DFT results

(11-20) TiNb2Ru3 surface [P-3m1, no. 164], 4.4 Å slab | r²SCAN | WF: 4.37 eV
(100) SrPdSb surface [I41md, no. 109], 9.0 Å slab | r²SCAN+SOC | WF: 3.52 eV
Pd8Al, (001) film, about 8 Å thick, with Si for the outermost Al | optPBE-vdW | WF: 5.22 eV
(010) YIrGe surface [Pnma, no. 62], 4.3 Å slab | r²SCAN | WF: 3.16 eV